Sr2PuHfO6 (strontium plutonium hafnium oxide) (C2/m) | r²SCAN+U | minimum hafnium–oxygen bond distance d_min 2.08 Å | minimum plutonium–oxygen bond distance d_min 2.22 Å | minimum strontium–oxygen bond distance d_min 2.52 Å
Ta4ZnC3 (tantalum zinc carbide) (P6_3/mmc) | DFT (r2SCAN) | minimum tantalum–carbon bond distance d_min 2.16 Å | minimum tantalum–zinc bond distance d_min 2.83 Å
Ca3Cu11 intermetallic (Immm) | DFT (r2SCAN) | smallest copper–copper separation d_min 2.42 Å | minimum calcium–copper bond distance d_min 2.87 Å
TbMnGe (terbium manganese germanide) (Pnma) | DFT (r2SCAN) | minimum manganese–germanium bond distance d_min 2.60 Å | minimum terbium–germanium bond distance d_min 3.00 Å
Sc4GaO (scandium gallium oxide) (Cmcm) | DFT (r2SCAN) | minimum scandium–oxygen bond distance d_min 2.12 Å | minimum scandium–gallium bond distance d_min 3.02 Å
C12H10Br2CdN4S4 (P21212) | r²SCAN+rVV10 | minimum hydrogen–bromine bond distance d_min 2.59 Å
SrMgAuGe2 (strontium magnesium gold germanide) (I-4m2) | DFT (r2SCAN) | smallest germanium–germanium separation d_min 2.49 Å | minimum gold–germanium bond distance d_min 2.70 Å | minimum magnesium–germanium bond distance d_min 2.70 Å | minimum strontium–germanium bond distance d_min 3.34 Å
CsVO8N2 (P2_12_12_1) | DFT (r2SCAN) | minimum nitrogen–oxygen bond distance d_min 1.22 Å | minimum vanadium–oxygen bond distance d_min 1.57 Å | minimum cesium–oxygen bond distance d_min 3.08 Å